amorphous GaZnO_x (Ga/Zn = 1/5), O atom (bonded to 4 Zn at 1.83 to 2.02 Å), defect-free, melt-quenched sample 7 by r²SCAN (remark: such values missed their lab check; a learned potential made the glass; the sign means little, as η is near 1) => ¹⁷O NMR quadrupolar coupling parameter C_Q 1.63 MHz, electric field gradient asymmetry parameter 0.95